Q: What does HSE06 at r2SCAN's lattice give for a complex of nitrogen substituting for oxygen and copper in an interstitial position (N$_\text{O}$–Cu$_\text{i}$) in α-quartz SiO$_2$ (P3$_2$21, trigonal) (charge +2, C1 symmetry, local vibrational mode: the only one, in a phonon gap) (remark: its lab check passed, but had no case like this)?
A: The harmonic frequency ω is 957 cm⁻¹.

Q: What does PBEsol at r2SCAN's lattice give for a complex of a substitutional tellurium dopant and hydrogen in an interstitial position (Te$_\text{Si}$–H$_\text{i}$) in c-Si (charge +1, C3v symmetry, local vibrational mode: the 2nd highest of 2, a bend or wag of H across its bond to Si, 2-fold degenerate)?
A: The harmonic frequency calculated in the 64-atom host supercell with one k-point is 751 cm⁻¹.

Task: estimate the RPBE at r2SCAN's lattice result for Ba on Hf's site next to interstitial H in monoclinic HfO2 (P21/c) (charge -1, C1 symmetry, local vibrational mode: the highest of 2, mainly a stretch of O-H).
Answer: harmonic frequency ω 3488 cm⁻¹

Task: estimate the PBEsol result for the band of the bend of GeH bonded to three Ge (2 modes per cell) at the reacting site before the step Ge-H* + SiMe3(NMe2) → Ge-SiMe3* + HNMe2 on Ge(100)-(2×1), with one H on each dimer atom (1.3 nm² cell).
Answer: intensity-weighted centroid of the harmonic frequencies 527 cm⁻¹

Task: estimate the ωB97X-D3(BJ) result for gaseous PdI2⁻ (doublet, anion of: palladium diiodide).
Answer: mode 1 harmonic frequency (4 modes sorted low to high) 56 cm⁻¹, mode 2 harmonic frequency (4 modes sorted low to high) 57 cm⁻¹, mode 3 harmonic frequency (4 modes sorted low to high) 134 cm⁻¹ and mode 4 harmonic frequency (4 modes sorted low to high) 228 cm⁻¹

Task: estimate the RPBE at r2SCAN's lattice result for a complex of gallium substituting for silicon and hydrogen in an interstitial position (Ga$_\text{Si}$–H$_\text{i}$) in 4H-SiC (4H polytype, charge 0, C1 symmetry, local vibrational mode: the 2nd highest of 3, a bend or wag of H across its bond to C).
Answer: harmonic frequency ω 1322 cm⁻¹

Task: estimate the r2SCAN result for a complex of carbon substituting for silicon and oxygen substituting for nitrogen (C$_\text{Si}$–O$_\text{N}$) in β-Si$_3$N$_4$ (charge +1, Cs symmetry, local vibrational mode: the 2nd highest of 3).
Answer: harmonic frequency ω 1209 cm⁻¹ and harmonic frequency with ¹³C substituted for ¹²C at the defect C atom 1181 cm⁻¹

Task: estimate the RPBE at r2SCAN's lattice result for a complex of carbon substituting for aluminum and yttrium substituting for aluminum (C$_\text{Al}$–Y$_\text{Al}$) in corundum (Al$_2$O$_3$) (charge +1, C1 symmetry, local vibrational mode: the 3rd highest of 3, mostly of atoms other than the defect's C) (remark: its lab check passed, but had no case like this).
Answer: harmonic frequency ω 1038 cm⁻¹

Q: What does PBEsol at r2SCAN's lattice give for a complex of titanium substituting for aluminum and hydrogen in an interstitial position (Ti$_\text{Al}$–H$_\text{i}$) in w-AlN (charge 0, Cs symmetry, local vibrational mode: the highest of 3, mainly a stretch of Ti-H)?
A: The harmonic frequency ω is 1764 cm⁻¹.

Q: What does RPBE at r2SCAN's lattice give for a complex of phosphorus substituting for silicon and hydrogen in an interstitial position (P$_\text{Si}$–H$_\text{i}$) in zircon-type HfSiO$_4$ (charge -2, C1 symmetry, local vibrational mode: the 2nd highest of 2, a bend or wag of H across its bonds to Si and Si) (remark: the structure may be metastable in r2SCAN)?
A: The harmonic frequency ω is 1337 cm⁻¹.

Q: What does RPBE at r2SCAN's lattice give for a complex of a boron vacancy and hydrogen in an interstitial position (V$_\text{B}$–H$_\text{i}$) in c-BN (charge 0, C3v symmetry, local vibrational mode: the only one, mainly a stretch of N-H)?
A: The harmonic frequency ω is 3220 cm⁻¹.

Task: estimate the PBEsol result for the band of the bend of GaH bonded to three N (mixed with the skeletal bend at NH bonded to three Ga; one mode per cell) at the reacting site before the step H* + H* → H2(g) (at two bonded surface atoms (Ga-H and N-H)) on otherwise clean GaN(10-10) (1.3 nm² cell).
Answer: harmonic frequency ω 615 cm⁻¹

Q: What does ωB97X-D3(BJ) give for gaseous RuOBr⁻ (quintet, anion of: bromooxoruthenium)?
A: The mode 1 harmonic frequency (4 modes sorted low to high) is 95 cm⁻¹, the mode 2 harmonic frequency (4 modes sorted low to high) is 97 cm⁻¹, the mode 3 harmonic frequency (4 modes sorted low to high) is 207 cm⁻¹ and the mode 4 harmonic frequency (4 modes sorted low to high) is 851 cm⁻¹.

Q: What does r2SCAN+rVV10 give for the band of the skeletal bend at CH bonded to two C and Ru (mixed with the skeletal bend at C bonded to two C and N; 2 modes per cell) at the reacting site after the step aniline → NHPh* + H* (aniline dissociates at a bond to H) on clean Ru(0001) (1.0 nm² cell) (remark: such values missed their lab check in r2SCAN+rVV10; the product may have lower forms)?
A: The intensity-weighted centroid of the harmonic frequencies is 559 cm⁻¹ and the harmonic wavenumber with deuterium substituted for hydrogen is 521 cm⁻¹.

Q: What does ωB97X-D3(BJ) give for gaseous RuO2H⁻ (singlet, anion of: hydridodioxoruthenium)?
A: The mode 1 harmonic frequency (6 modes sorted low to high) is 289 cm⁻¹, the mode 2 harmonic frequency (6 modes sorted low to high) is 345 cm⁻¹, the mode 3 harmonic frequency (6 modes sorted low to high) is 704 cm⁻¹, the mode 4 harmonic frequency (6 modes sorted low to high) is 955 cm⁻¹, the mode 5 harmonic frequency (6 modes sorted low to high) is 1010 cm⁻¹ and the mode 6 harmonic frequency (6 modes sorted low to high) is 1959 cm⁻¹.